Hf5TiN5 in C2/m | PBEsol (remark: without LO-TO splitting) | highest zone-center phonon 580 cm⁻¹
O1 Sc6 Zr2 in C2/m, no. 12 | SevenNet-0 (machine-learned potential) (remark: doubtful: it relaxed to a cell whose proportions differ from the given one's by over 8%; without LO-TO splitting) | highest zone-center phonon 586 cm⁻¹